First-principles data

According to r2SCAN, Mo migration by the vacancy mechanism in TiSi2 [Fddd] (on Ti's site, paired with a vacancy of Ti, axes a < b < c) (remark: not checked against measurements; activation energies built on it missed their lab check) has a migration barrier (in all three dimensions) of 5.25 eV and a top of the highest hop in which the guest moves (above the lowest guest-vacancy pair) of 5.25 eV.
According to r2SCAN+rVV10, adsorbed CHF<sub>3</sub> on bare Mo(110) (adsorbed as the whole molecule, 0.89 per square nanometre) has a deformation energy of the surface of 0.01 eV, a deformation energy of the adsorbate of 0.01 eV, an interaction energy of the deformed adsorbate and surface of -0.29 eV, a nonlocal dispersion term of the adsorption energy of -0.19 eV, a zero-point energy change on adsorption of 0.01 eV and a highest harmonic wavenumber of the adsorbate of 3089 cm-1.
At the HSE06 level, a Si dangling bond (backed by three O) with B in place of the Si near the interface of SiO2 on Si(110) (4.3 Å deep in a-SiO<sub>2</sub>, measured from interface 2) (remark: one site in one model) shows a net spin moment (charge state 0) of 0.00 μB, a length of the B atom's shortest bond, to O (charge state 0) of 1.35 Å and an intrinsic atomic orbital (IAO) charge of the B atom (charge state 0) of 0.73 e.
At the B2GP-PLYP-D3(BJ)//ωB97X-D3(BJ) level, the gas-phase dissociation ZnEt(OEt) → ZnEt + OEt (remark: not checked against measurements; a structure keeps a stray imaginary mode) shows a bond dissociation energy at 0 K of 3.68 eV.
At the HSE06 on r2SCAN geometries level, a metal with a share of the trapped electrons at an O vacancy holding one H (charge -1; with two electrons trapped on metals) in amorphous In-Ga-Zn oxide (In:Ga:Zn = 2:1:1) (remark: such values missed their lab check; a learned potential made the glass; some sites may ionize in a larger cell; some sites aren't minima in HSE06; some sites include a lasting rearrangement of the glass; most sites are probably less stable than at charge +1) shows a size of the quadrupole coupling C_Q of ⁷¹Ga (mean over 7 sites where that is Ga) of 23.1 MHz, a size of the quadrupole coupling C_Q of ⁷¹Ga (lowest of 7 sites where that is Ga) of 8.8 MHz, a size of the quadrupole coupling C_Q of ⁷¹Ga (highest of 7 sites where that is Ga) of 40.1 MHz and a scatter (1σ) of the size of the quadrupole coupling C_Q of ⁷¹Ga (over 7 sites where that is Ga) of 9.7 MHz.
At the transition-state theory on HSE06-D3(BJ)//r2SCAN+rVV10 level, the reaction N-H* + SiH3Me → N-SiH2Me* + H2 (SiH3Me = methylsilane) on a-Si<sub>3</sub>N<sub>4</sub> surface bearing 4.3 NH<sub>2</sub> groups and 4.3 NH groups per nm² (10 Pa gas pressure, 1.16 nm² cell) (remark: r2SCAN+rVV10 missed its lab check on sticking probabilities; its edge-sharing tetrahedra may be unusually reactive; one patch of a glass that a learned potential made; the slab has a lower form) shows a log10 of the net rate per site in s⁻¹, ignoring competing reactions (150 °C) of -11.1, a log10 of the net rate per site in s⁻¹, ignoring competing reactions (250 °C) of -9.2, a log10 of the net rate per site in s⁻¹, ignoring competing reactions (350 °C) of -7.8 and a log10 of the net rate per site in s⁻¹, ignoring competing reactions (450 °C) of -6.8.
At the PBEsol on rescaled r2SCAN geometries level, F trapped at a vacancy of Co in CoSi [P213] (F next to 1 Si) (remark: not checked against measurements) shows a binding energy of interstitial F to the vacancy (positive if they attract, without zero-point energy) of 2.98 eV and a binding energy of interstitial F to the vacancy (positive if they attract, with zero-point energy from r2SCAN) of 3.00 eV.
According to r2SCAN, the Mo vacancy on Mo/Si-terminated A15 Mo3Si(211) (ideal bulk truncation, energetically most favorable termination) (remark: this method missed its lab check on pure metals' adatoms; this ideal face wouldn't be stable in equilibrium) has a migration barrier (across [01-1]) of 1.96 eV and an activation energy of diffusion, formation plus migration (across [01-1], stoichiometric crystal at 300 °C) of 2.52 eV.
According to HSE06-D3//r2SCAN+rVV10, BMe3 adsorbed on hydroxylated monoclinic ZrO2(-111), with 4.5 bridging OH per nm² (adsorbed as the whole molecule, 0.75 per square nanometre) (remark: not checked against measurements; a bond of the surface opens) has an adsorption energy (negative if bound) of -1.18 eV.
At the r2SCAN on HSE06 geometries level, a defect pair of a C-for-O substitution and a Sn-for-Si substitution in alpha-quartz SiO<sub>2</sub> [P3<sub>2</sub>21, trigonal] (charge -1, spin 1/2, about C1 symmetry, nucleus: O with 2 Si at 1.59 to 1.62 Å, 2.76 Å from the atom with the most spin) shows a quadrupole coupling eQVzz/h of ¹⁷O of -4.83 MHz and a net spin on the atom (in its Voronoi cell) of 0.007 electrons.
At the scalar-relativistic LDA level, an isolated neutral Ar–Kr atom pair (lowest-energy state found, zero impact parameter, as a function of c.m. collision energy) (remark: the same calculation in r2SCAN missed its lab check on noble gases' repulsion below 80 eV) shows a distance of closest approach (at 1 eV) of 2.468 Å, a distance of closest approach (at 3 eV) of 2.173 Å, a distance of closest approach (at 10 eV) of 1.810 Å, a distance of closest approach (at 30 eV) of 1.443 Å, a distance of closest approach (at 100 eV) of 1.075 Å and a distance of closest approach (at 300 eV) of 0.792 Å.
According to r2SCAN ΔSCF on r2SCAN+rVV10 geometries, a surface Ru atom (bonded to 9 Ru, and to I of the adsorbate; 1.2 Å below the adsorbate-free surface's top heavy atom; one of 5 alike) beside reacted TiI4 (split into ITi (on O and Ru) and 3 × I (on Ru)) on 0.25 ML O(hcp)/Ru(0001)-(2×2) (at a coverage of 0.99/nm²) (remark: its lab check passed, but had no case like this; other products may be lower) has a core-level Ru 3d5/2 binding energy (from the Fermi level, calibrated to one measured line) of 279.67 eV, a core-level Ru 3d5/2 binding-energy shift (relative to the substrate's own line) of -0.32 eV, an initial-state part of the Ru 3d5/2 shift (relative to the substrate's own line) of -0.27 eV and a final-state (screening) part of the Ru 3d5/2 shift (relative to the substrate's own line) of -0.05 eV.